At the PW91 level, palmierite-type Ba3Nb2O8 [R-3m] (+4.5% uniaxial strain along [1-100], other dimensions held) shows a theoretical E_g^dir of 4.639 eV.
According to HSEsol, Ge3Si [R3m] has a theoretical E_g^dir of 1.012 eV.
At the GW (G0W0@PBE) level, GeSi3O8 [C2/m] shows a theoretical E_g^dir of 6.591 eV.
According to GW (G0W0@PBE), barium titanate [Amm2] (+1.5% biaxial strain parallel to (010)) has a theoretical E_g^dir of 3.999 eV. Experiment gives unstrained BaTiO3 (tetragonal, P4mm) a smallest direct gap of 3.13 eV (single crystal, 298 K, from k^2 extrapolation, optical absorption edge).
According to r²SCAN+rVV10, niobium pentoxide [Pmmn] has a theoretical E_g^dir of 3.418 eV. When Nb2O5 (orthorhombic, Pbam) is measured, the band gap is 3.5 eV.
According to DFT (LDA), Sb4Se3SI4 [Pm] (uniaxially strained by +1% along [100]) has a theoretical E_g^dir of 1.297 eV.
According to rVV10, Hf3ZrS8 [C2/m] (under uniaxial strain of +1.6% in the [001] direction, other dimensions fixed) has a theoretical E_g^dir of 0.812 eV.
According to HSE06@PBE, LuYO3 [P63/mmc] has a theoretical E_g^dir of 4.809 eV.
At the HSE06@PBE level, In3GaS6 [R3] (uniaxially strained by +0.75% along [11-20]) shows a theoretical E_g^dir of 1.174 eV.
At the PBE0 level, GeSi2O6 [C222] (under 9 GPa pressure) shows a theoretical E_g^dir of 7.317 eV.
At the HSE06@PBE level, Li4C2PN3 [Amm2] (uniaxially strained by +1.2% along [001]) shows a theoretical E_g^dir of 3.023 eV.
At the PBEsol+D3 level, wurtzite GaN [P63mc] shows a theoretical E_g^dir of 1.944 eV. In the lab, it shows a band gap of 3.39 eV (bulk).
According to DFT-PBE, a sheet of PbI2 has a theoretical E_g^dir of 2.860 eV.
At the GW (G0W0@PBE) level, MgO [Fm-3m] (-3% uniaxial strain along [111]) shows a theoretical E_g^dir of 6.881 eV. Experimentally, unstrained MgO (rock-salt, Fm-3m) has a band gap of 7.8 eV (approximate).
At the SCAN level, TiSi2O6 [C222] (on the lattice of SnSi2O6) shows a theoretical E_g^dir of 4.448 eV.
At the hybrid DFT (HSE06) level, HfZrSe4 [P-3m1] (+2% biaxial strain in (0001), no Poisson relaxation) shows a theoretical E_g^dir of 1.636 eV.